DFT results

We ran r2SCAN meta-GGA on MgTcB4 [Immm] and found that its energy relative to the most stable decomposition products is 46 meV per atom.
When Ba3CaTi4O12 [I4mm] is calculated with r2SCAN meta-GGA, the magnetic moment per atom is 0.0 Bohr magnetons per atom.
When Li4CaSb2 [P63/mmc] is calculated with r2SCAN meta-GGA, the magnetic moment per atom is 0.0 Bohr magnetons per atom.
We ran DFT (PBEsol) on TaIr2Zn [I4/mmm] and found that its intrinsic resistivity at 300 K is 9 μΩ cm.